Q: What does PBE0-D3(BJ) give for the gas-phase reaction AsH2Br → AsH2 + Br?
A: The length of the As-Br bond to the dissociating ligand before dissociation is 2.345 Å, the sum of Wiberg-Mayer bond orders to the leaving ligand is 0.95, the k_rel (relaxed force constant) of the bond undergoing dissociation is 198 N/m, the Q_Bader(L), L = leaving ligand, reactant geometry is -0.40 e and the ΔE_elec for dissociation into unrelaxed fragments is 279 kJ mol⁻¹.